Computed values

crystal  symmetry  case  theory  result
CaW₅₃  #221  without spin polarization  DFT (r2SCAN)  calculated density 18.79 g cm⁻³; cohesion energy 7.79 eV atom⁻¹; density of states at the Fermi level 0.391 per eV per atom
Ti₃SnO₈  #65  -  r²SCAN+rVV10  calculated density 5.02 g cm⁻³; ΔE vs. competing phases 31 meV/atom; cohesion energy 6.41 eV atom⁻¹
Re2Al  I4/mmm  -  r²SCAN+rVV10  calculated density 15.68 g cm⁻³; ΔE vs. competing phases -62 meV/atom; cohesion energy 6.87 eV atom⁻¹; density of states at the Fermi level 0.45 per eV per atom
WCd₇Zn₈Sn₁₆Sb₃₂  #81  -  r²SCAN+rVV10  calculated density 5.81 g cm⁻³; ΔE vs. competing phases 57 meV/atom; cohesion energy 2.76 eV atom⁻¹
Nb3VSe6  P6322  -  r²SCAN+rVV10  calculated density 6.67 g cm⁻³; ΔE vs. competing phases -27 meV/atom; cohesion energy 5.26 eV atom⁻¹; density of states at the Fermi level 0.06 per eV per atom
MnVO₄  #63  -  DFT (r2SCAN)  calculated density 3.97 g cm⁻³; ΔE vs. competing phases 26 meV/atom; cohesion energy 5.54 eV atom⁻¹
CrV(P₂O₇)₂  #1  -  r²SCAN+U+rVV10  calculated density 3.03 g cm⁻³; ΔE vs. competing phases 22 meV/atom
Zn8PdSc15O32  C2/m  -  DFT (r2SCAN)  calculated density 4.55 g cm⁻³; ΔE vs. competing phases 46 meV/atom; cohesion energy 6.02 eV atom⁻¹